When the reaction O-H* + AsCl3 → O-AsCl2* + HCl (first ligand exchange) on (101)-oriented alpha-cristobalite SiO2 with a silanol number of 4.9 OH/nm2 (all single silanols) (1.63 nm² supercell) is calculated with HSE06-D3(BJ)//r²SCAN+rVV10 with a ωB97M-V cluster correction (remark: not checked against measurements), the adsorption energy before reaction (negative if bound) is -0.63 eV, the reaction energy (from the separated reactants to the separated products) is -0.03 eV, the reaction energy (from the separated reactants to the adsorbed products, before desorption) is -0.29 eV and the desorption energy of the gaseous product is 0.26 eV.